hexagonal TiCrP (space group P-62m) | r²SCAN | thermal pressure at 300 K (a): 5.3 MPa/K | thermal pressure at 300 K (b): 5.3 MPa/K | thermal pressure at 300 K (c): 7.5 MPa/K
FeB-type YPt | r²SCAN | thermal pressure at 300 K (a): 2.9 MPa/K | thermal pressure at 300 K (b): 3.3 MPa/K | thermal pressure at 300 K (c): 3.8 MPa/K
beta-Ta2N | r²SCAN | thermal pressure at 300 K (a): 4.5 MPa/K | thermal pressure at 300 K (b): 4.5 MPa/K | thermal pressure at 300 K (c): 4.5 MPa/K
tetragonal RhO2 (space group P42/mnm) | r²SCAN | thermal pressure at 300 K (a): 2.8 MPa/K | thermal pressure at 300 K (b): 2.8 MPa/K | thermal pressure at 300 K (c): 3.1 MPa/K